Calculated properties

Q: What does r2SCAN give for tetragonal Al3WTi4 in P4/mmm?
A: The calculated band gap is 0.00 eV.

Q: What does HSE06 give for Pa2SnS6 in C2/c?
A: The calculated band gap is 2.20 eV.

Q: What does HSE06 give for tetragonal IrNiSb in P4/nmm?
A: The calculated band gap is 0.00 eV.

Q: What does HSE06 give for rhombohedral Pd3YBa4O12 in R-3m?
A: The calculated band gap is 0.00 eV.